Calculated properties

* Ga2Sn2Bi [I4/mmm], (101) surface, 7.5 Å film: DFT-LDA (remark: doubtful: it includes the strain energy of another functional's geometry) surface energy 0.4 J/m²